Computed values

PBEsol+SOC predicts that ZrMoTiTe6 (R3) (remark: doubtful: it includes the strain energy of another functional's geometry) has an energy of mixing ΔE_mix (reference states: Mo2TiTe6 and Zr2TiTe6, both in space group R-3) of 34.88 meV atom⁻¹.